First-principles data

compound, space group, system, lab value, theory, remark, result
Se adatom defect in free-standing monolayer InSe, -, -, -, rev-vdW-DF2, the same atoms are lower as another defect; such values missed their lab check, transition level above valence band (+2/+1) -0.73 eV; transition level below conduction band (+2/+1) 2.19 eV; transition level relative to the vacuum level (+2/+1) -6.88 eV; transition level above valence band (+1/0) -0.18 eV; transition level below conduction band (+1/0) 1.64 eV; transition level relative to the vacuum level (+1/0) -6.34 eV
cubic In4AsP3, No. 215, "magnesium interstitial defect, ordered alloy", -, HSE06 + a hydrogenic model with r²SCAN's band mass, a lower state may be missing; this method missed its lab check, transition level above valence band (+2/+1) 1.12 eV; transition level below conduction band (+2/+1) 0.03 eV; transition level above valence band (+1/0) 1.15 eV; transition level below conduction band (+1/0) 0.00 eV
cubic C (carbon), No. 227, "vacancy-vacancy pair (Vac_C–Vac_C), most stable configuration of each charge state", -, r²SCAN, the spin is unsure, transition level above valence band (-1/-2) 2.61 eV; pressure coefficient of the transition level's height above the valence band (-1/-2) 1 meV/GPa; pressure coefficient of the transition level's depth below the conduction band (-1/-2) 4 meV/GPa
diamond cubic elemental silicon, No. 227, titanium interstitial defect, "Si (Fd-3m): defect level above the valence band = 0.89 eV (for Ti, donor (0/+), interstitial), defect level below the conduction band = 0.27 eV (for Ti, donor (0/+), interstitial)", HSE06, a lower state may be missing; less sure for a partly filled d or f shell; this method missed its lab check, transition level above valence band (+1/0) 0.96 eV; transition level below conduction band (+1/0) 0.18 eV
zinc-blende gallium monoarsenide, -, "boron substitutional on arsenic, most stable configuration of each charge state", -, r²SCAN, -, transition level above valence band (0/-2) 0.05 eV; pressure coefficient of the transition level's height above the valence band (0/-2) 2 meV/GPa; pressure coefficient of the transition level's depth below the conduction band (0/-2) 109 meV/GPa
hexagonal La2O3, P-3m1, "vacancy of La, net spin 1 μB at charge 0 and 0 μB at charge -1, in a metastable form at charge -1", -, HISS, the same atoms are lower as another defect; this method missed its lab check, transition level above valence band (0/-1) 1.59 eV; transition level below conduction band (0/-1) 4.30 eV
triclinic HfZrO4 (hafnium zirconate), No. 2, "phosphorus substitutional on zirconium, ordered alloy", -, HSE06, the host's gap may be too narrow; this method missed its lab check, transition level above valence band (+1/-1) 3.22 eV; transition level below conduction band (+1/-1) 2.22 eV
monoclinic indium aluminum nitride InAl7N8, No. 8, "arsenic substitutional on aluminum, chemically ordered alloy, 2a site, 4 N neighbors, mean bond length 1.91 Å", -, DD-RSH-CAM, a charge may not be stable, transition level above valence band (0/-1) 4.72 eV; transition level below conduction band (0/-1) 0.50 eV; transition level above valence band (-1/-2) 4.74 eV; transition level below conduction band (-1/-2) 0.48 eV